First-principles data

According to GGA-PBE, MnCoSn4 (I422, no. 97) (+2.25% biaxial strain parallel to (110), zero out-of-plane strain) (remark: doubtful) has an electronic density of states near the Fermi level (within about 0.4 eV) of 0.591 states/eV per atom, a maximum local spin moment of 2.828 μ_B, a ΔE vs. the undeformed cell of 11.01 meV per atom and a mean biaxial stress (tension positive) of 3.859 GPa.

According to HSE06@PBE, Li2TaSbO6 (P4/m, no. 83) has a calculated band gap of 3.36 eV.

At the SCAN level, Ba3HfTi2O9 (Amm2, no. 38) (remark: doubtful: it includes the strain energy of another functional's geometry) shows a formation enthalpy of -3.58 eV per atom.

According to GGA-PBE, CaHfNi2C2 (P-4m2, no. 115) (-2% isotropic strain within the (001) plane) has an average volume per atom of 14.2 Å³ per atom.